## LiP₂Rb₂Y (P4̄m2)
a fit to the RPA's screening (on r2SCAN's bands) results
range-separation parameter of the model dielectric function: 1.15 Å⁻¹

## beta-zinc diphosphide (P2₁/c)
a fit to the RPA's screening (on r2SCAN's bands) results
range-separation parameter of the model dielectric function: 1.26 Å⁻¹

## Ba3BiO3Br3 (R3m)
a fit to the RPA's screening (on r2SCAN's bands) results
range-separation parameter of the model dielectric function: 1.24 Å⁻¹

## Be₄Na₂P₂Si (I4/mmm)
a fit to the RPA's screening (on r2SCAN's bands) results
range-separation parameter of the model dielectric function: 1.20 Å⁻¹

## As₄Cs₂Ga₂Ge (Ibam)
a fit to the RPA's screening (on r2SCAN's bands) results
range-separation parameter of the model dielectric function: 1.14 Å⁻¹

## Cs5I4Br (R-3m)
a fit to the RPA's screening (on r2SCAN's bands) results
range-separation parameter of the model dielectric function: 1.17 Å⁻¹

## F₆LuNaTl₂ (I4/m)
a fit to the RPA's screening (on r2SCAN's bands) results
range-separation parameter of the model dielectric function: 1.29 Å⁻¹

## IrPS (Pca2₁)
a fit to the RPA's screening (on r2SCAN's bands) results
range-separation parameter of the model dielectric function: 1.45 Å⁻¹

## bismuth telluride bromide (BiTeBr) (P3m1)
a fit to the RPA's screening (on r2SCAN's bands) results
range-separation parameter of the model dielectric function: 1.13 Å⁻¹

## chalcopyrite CuAlS2 (I-42d)
a fit to the RPA's screening (on r2SCAN's bands) results
range-separation parameter of the model dielectric function: 1.29 Å⁻¹